Computed values

Task: estimate the PBEsol result for Ba4N2HI [R-3m].
Answer: stiffness matrix element C33 62.85 GPa, stiffness matrix element C44 19.80 GPa, Poisson's ratio νH in the Hill approximation 0.283, longitudinal sound speed in the polycrystalline material 3.399 km s⁻¹, polycrystalline shear wave velocity 1.871 km s⁻¹ and elastic-constant Debye temperature TD 207.8 K

Q: What does LDA give for PbZrP2O8 [P-3m1, #164]?
A: The stiffness matrix element C33 is 113.8 GPa, the stiffness matrix element C44 is 47.77 GPa, the Poisson's ratio νH in the Hill approximation is 0.309, the longitudinal sound speed in the polycrystalline material is 5.361 km s⁻¹, the polycrystalline shear wave velocity is 2.816 km s⁻¹ and the elastic-constant Debye temperature TD is 392.1 K.

Q: What does PBEsol give for Zr5Cd [P4/mmm]?
A: The stiffness matrix element C33 is 132.1 GPa, the stiffness matrix element C44 is 49.46 GPa, the unscreened plasma energy averaged over polarisation directions is 3.986 eV, the ωp (basal plane) is 4.284 eV, the direction-averaged ρλ is 12.33 10⁻¹⁶ Ω m² and the product of resistivity and electron mean free path in the ab plane is 10.31 10⁻¹⁶ Ω m².

Task: estimate the HSE06 result for KGaGeS4 [I-4].
Answer: stiffness matrix element C33 30.61 GPa, stiffness matrix element C44 13.12 GPa, Poisson's ratio νH in the Hill approximation 0.263, longitudinal sound speed in the polycrystalline material 3.964 km s⁻¹, polycrystalline shear wave velocity 2.248 km s⁻¹ and elastic-constant Debye temperature TD 250.1 K